Computed values

crystal & system & functional & remark & thickness coupling coefficient kt² [%] \\
\hline
wurtzite AlN with Sr on 12.5% of the cation sites and Si on 12.5% of the cation sites & stress-free, one quasi-random Al36Sr6Si6N48 cell & DFT (LDA) & the same calculation in r2SCAN+rVV10 missed its lab check & 4.8 \\
wurtzite AlN with Lu on 25% of the cation sites & stress-free, one quasi-random Al36Lu12N48 cell & DFT (LDA) & the same calculation in r2SCAN+rVV10 missed its lab check & 15.3 \\
GaN (wurtzite), Ca content 8.33% and Hf content 8.33% of cation sites & (0001) film at +2% biaxial strain, one quasi-random Ga40Ca4Hf4N48 cell & r2SCAN+rVV10 & not checked against measurements & 7.0 \\
wurtzite GaN alloyed with Mg at 2.08% of the metal sites and O at 2.08% of the non-metal sites & stress-free, one quasi-random Ga47MgN47O cell & r2SCAN+rVV10 & not checked against measurements & 1.8 \\
Mg-doped wurtzite ZnO with Mg on 16.7% of cation sites & (0001) film at -1% biaxial strain, one quasi-random Zn40Mg8O48 cell & DFT (LDA) & not checked against measurements & 7.3 \\
B-doped wurtzite GaN with B on 4.17% of cation sites & (0001) film at -2% biaxial strain, one quasi-random Ga46B2N48 cell & r2SCAN+rVV10 & not checked against measurements & 0.6 \\
wurtzite AlN with Lu on 16.7% of the cation sites & (0001) film at +3% biaxial strain, one quasi-random Al40Lu8N48 cell & DFT-PBEsol & the same calculation in r2SCAN+rVV10 missed its lab check & 24.6 \\
GaN (wurtzite), Mg content 12.5% and Ge content 12.5% of cation sites & stress-free, one quasi-random Ga36Mg6Ge6N48 cell & DFT-HSE06 & not checked against measurements & 2.1 \\